Calculated properties

r2SCAN with HSE06 band edges predicts that a F substitutional on O in BaGa₄O₇ (Pmn2₁, #31) (4b (0.13 0.72 0.86), allowed μi giving the lowest defect E_form) has a formation energy (charge +1, Fermi level at VBM) of -2.49 eV and a formation energy (charge -1, Fermi level at VBM) of 5.35 eV.

r2SCAN+rVV10 with HSE06 band edges predicts that a Li substitutional on Sr in SrIn₂Se₄ (Fddd, #70) (16f site at (0.12, 0.37, 0.12), most favorable growth conditions for the defect) (remark: further charges may be stable) has a formation energy (charge 0, Fermi level at VBM) of 1.54 eV and a formation energy (charge -1, Fermi level at VBM) of 2.06 eV.

r2SCAN+rVV10 with HSE06 band edges predicts that a Tb substitutional on Th in BaThBr₆ (Pmma, #51) (Δμ at the growth limit of lowest defect ΔHf) (remark: further charges may be stable) has a formation energy (charge 0, Fermi level at VBM) of 1.61 eV and a formation energy (charge -1, Fermi level at VBM) of 2.58 eV.

r2SCAN with HSE06 band edges gives As on Se's site in chalcopyrite CuBSe2 (I-42d) (in the growth that favours it most) a formation energy (charge 0, Fermi level at VBM) of 0.77 eV and a formation energy (charge -1, Fermi level at VBM) of 1.57 eV.

r2SCAN with HSE06 band edges gives Ca on Y's site in Y2(CN2)3 (R-3c) (in equilibrium with the phases into which the crystal would decompose) (remark: further charges may be stable) a formation energy (charge 0, Fermi level at VBM) of 2.52 eV and a formation energy (charge -1, Fermi level at VBM) of 3.74 eV.

r2SCAN with HSE06 band edges predicts that Cl on O's site in ErPO4 (I41/amd) (in the growth that favours it most) has a formation energy (charge +1, Fermi level at VBM) of -0.83 eV, a formation energy (charge 0, Fermi level at VBM) of 4.10 eV and a formation energy (charge -1, Fermi level at VBM) of 8.20 eV.

r2SCAN with HSE06 band edges gives a Ga substitutional on Be in La₃BeAlS₇ (P6₃, #173) (Δμ at the growth limit of lowest defect ΔHf) a formation energy (charge +1, Fermi level at VBM) of -2.04 eV and a formation energy (charge 0, Fermi level at VBM) of 0.92 eV.

r2SCAN with HSE06 band edges gives an In substitutional on Sn in Ba₃Sn₂ (P4₃2₁2, #96) (Δμ at the growth limit of lowest defect ΔHf) a formation energy (charge +1, Fermi level at VBM) of 0.28 eV, a formation energy (charge 0, Fermi level at VBM) of 0.52 eV and a formation energy (charge -1, Fermi level at VBM) of 0.93 eV.